First-principles data

compound & system & method & remark & result \\
\hline
the gas-phase ion-pair formation e⁻ + La(NMe2)2(OH) → La(NMe2)2⁺ + OH⁻ + e⁻ & - & ωB97M-V//ωB97X-D3(BJ) & not checked against measurements & 0 K thermochemical threshold energy 8.11 eV \\
gaseous Hf(vinyl)Cl3 & name: trichloro(vinyl)hafnium & binary-encounter-Bethe (BEB) theory on G0W0 levels//ωB97X-D3(BJ) & not checked against measurements & rate coefficient for ionization by electron impact (Maxwell–Boltzmann distribution, k_BT_e = 2 eV) 3.6e-16 m³/s; rate coefficient for ionization by electron impact (Maxwell–Boltzmann distribution, k_BT_e = 3 eV) 3.5e-15 m³/s; rate coefficient for ionization by electron impact (Maxwell–Boltzmann distribution, k_BT_e = 5 eV) 2.6e-14 m³/s; rate coefficient for ionization by electron impact (Maxwell–Boltzmann distribution, k_BT_e = 10 eV) 1.4e-13 m³/s \\